DFT results

KCa3Nb4O12 (Im-3, no. 204) was studied in DFT-r2SCAN, where its smallest principal value of ħω_p equals 4.18 eV, its ratio of the two largest principal plasma energies (smaller/larger) equals 1, its integrated solar absorptance A_sol of an optically flat surface equals 45 %, its visible light transmittance of a film 10 nm thick equals 98 %, its Q_LSP (−ε′/ε″) at 633 nm equals 0.32 and its spectral reflectance at 633 nm equals 33 %.
Na4SrBi2 (R-3m, no. 166) was studied in DFT-r2SCAN, where its calculated Kane energy at the minimum direct band gap equals 3.66 eV.
Within r2SCAN+rVV10, Cs2CdGeTe4 (Fddd) is found to have a mass per unit volume of 4.92 g/cm³, a signed distance to the hull of all other phases (positive above) of -5 meV/atom and a cohesive energy (E_coh) of 2.88 eV atom⁻¹.
Within DFT-HSE06, hafnium titanate (P-1, no. 2) is found to have a calculated minimum direct energy gap of 5.05 eV and a calculated band gap with SOC of 4.91 eV. Experiment gives HfTiO4 (orthorhombic, Pbcn) an optical gap of 3.42 eV (film, annealed, indirect allowed transition, XPS Hf:Ti 0.38:0.62, optical absorption).
Within r2SCAN+rVV10, ScRhO3 (R3c, no. 161) is found to have a m*e along the lightest axis of 2.75 mₑ, a heaviest principal electron mass of 2.99 mₑ, a vertical energy gap from the conduction band edge to the next band up of 0.79 eV, a minimum interband spacing to the next-higher band over near-edge electron states of 0.16 eV, an energy separation between the CBM and the opposite-spin conduction band edge of 0.00 eV and a minimum eigenvalue of the hole effective-mass tensor of 4.06 mₑ.
The (101) surface plane of CdZnI4 (I4_1cd, no. 110) was studied in r2SCAN+rVV10 (remark: may be polar), where its surface energy per unit area equals 0.3 J/m².
Ni3Be2Si2 (R3m, no. 160) was studied in DFT-r2SCAN, where its shear modulus equals 99 GPa and its Young's modulus equals 251 GPa.
Within the Bethe-Salpeter equation for an X-ray absorption spectrum (on r2SCAN's bands), K5(O2)Br3 (P4/mbm, no. 127) (element: O) is found to have a BSE absorption cross-section at the first O K-edge peak of 5.43 Mb.
AuGe (Cmcm, no. 63) was studied in DFT-r2SCAN, where its formation enthalpy equals 0.1 eV atom⁻¹.
Within DFT-r2SCAN, W4N8H7 (R3m, no. 160) is found to have a width of the photon-energy range with indefinite permittivity of 0.34 eV, a C* (CIE L*C*h) of 8, a CIELAB L* of 62, an a* of -8, a b* (yellowness/blueness) of 2 and a smallest principal value of ħω_p of 0.17 eV.
Within DFT-r2SCAN, the (001) surface plane of HfZrCu2 (Cm, no. 8) is found to have a surface energy per unit area of 1.7 J/m².
Within DFT-r2SCAN, the (114) surface plane of Ga4SnSb3 (I-42m, no. 121) is found to have a surface energy per unit area of 0.6 J/m².
FeAlGe (I4mm, no. 107) was studied in DFT-r2SCAN, where its magnetic moment equals 0.0 Bohr magnetons per atom.
Within DFT-r2SCAN, Cs4Mg3Br2Cl8 (Cmce) is found to have a shear modulus of 10 GPa and a Young's modulus of 25 GPa.
Within DFT-r2SCAN, RuIn3 (P4_2/mnm, no. 136) is found to have a formation enthalpy of -0.2 eV atom⁻¹.
Ba3P (P-31m, no. 162) was studied in r2SCAN+rVV10, where its bulk modulus K equals 11 GPa.